Computed values

HfTiS2Se2 (space group Pm) | LDA (remark: doubtful) | DOS within ~0.2 eV of E$_{F}$: 0.156 states/eV per atom
ordered Si$_{0.5}$Sn$_{0.25}$Ge$_{0.25}$ (space group P-4m2) | rev-vdW-DF2 | G$_{Hill}$: 43.71 GPa | VRH-averaged elastic modulus E: 106.0 GPa | Hill-averaged Poisson ratio: 0.212 | longitudinal wave speed c$_{L}$ in a polycrystal: 5.402 km s⁻¹ | polycrystalline transverse sound velocity: 3.264 km s⁻¹ | θ$_{D}$ from the mean sound velocity: 367.2 K
1T-tantalum diselenide, sheet, 1-layer-thick film | LDA (VWN) | DOS within ~0.2 eV of E$_{F}$: 0.620 states/eV per atom
Al$_{2}$NiNb (space group I-4m2), (100)-oriented surface, 5.7 Å thick | r²SCAN | vacuum work function: 4.27 eV
CuSeS (space group Pca2$_{1}$), (100)-oriented surface, 9.0 Å thick | PET-OMAD-S (machine-learned potential) | surface energy γ: 0.25 J/m²
Nb$_{2}$Zr (space group Fd-3m), V$_\text{Nb}^{×}$, 24-atom supercell | PBEsol | DOS within ~0.4 eV of E$_{F}$: 1.278 states/eV per atom
rutile TiO2 (space group P42/mnm), (100) surface, 13.8 Å film | Buckingham (force field) | surface energy γ: 2.10 J/m²; vs experiment: TiO2 (rutile, P42/mnm): mean surface energy 2.2 J/m² (surface enthalpy)
IrCoAl2 (space group Fm-3m), (110) surface, 16.5 Å film | LDA | DOS within ~0.2 eV of E$_{F}$: 0.366 states/eV per atom
HfTiO4 (space group I-4m2), (100) surface, 5.8 Å film | PBEsol (remark: doubtful: the cells may differ in a second way, such as a distortion that only some of them made, so their differences needn't come from the stated change) | conduction band minimum below the vacuum level: 4.11 eV
wurtzite aluminum nitride (space group P6$_{3}$mc), (11-20)-oriented surface, 6.3 Å thick | r²SCAN+D4 | conduction band minimum below the vacuum level: 2.64 eV; vs experiment: AlN (P63mc): electron affinity 1.9 eV
ordered Mg$_{0.5}$Zn$_{0.5}$O (space group P3m1), (11-20)-oriented surface, 6.5 Å thick | PBEsol | conduction band minimum below the vacuum level: 3.61 eV
Zr$_{2}$HfCN$_{2}$ (space group Imm2), (010)-oriented surface, 6.9 Å thick | PBEsol | mean nearest-neighbor separation: 2.224 angstrom | height difference between the highest and lowest nuclei in the film: 4.663 angstrom | smallest interatomic separation: 2.148 angstrom
SnPb$_{2}$S$_{2}$Se (space group P3m1), (11-20)-oriented surface, 4.3 Å thick | LDA (remark: doubtful: it includes the strain energy of another functional's geometry) | surface energy γ: 0.31 J/m²
VNbO$_{5}$ (space group Cc), N$_\text{O}$ (site 5 of 5), 1 in every 20 substituted | PBEsol | a-axis lattice constant: 12.40 angstrom | b: 4.787 angstrom | c-axis lattice parameter: 5.477 angstrom | average distance from the dopant site to its 2 nearest neighbors: 1.906 angstrom | relative change in volume per atom: 0.573 %
BAlAsBi (space group R3m), (11-20)-oriented surface, 3.9 Å thick | PBEsol | surface energy γ: 0.64 J/m²
Pb6S5Se (space group C2/m), (100) surface, 12.6 Å film | PBEsol | calculated min. direct gap: 0.910 eV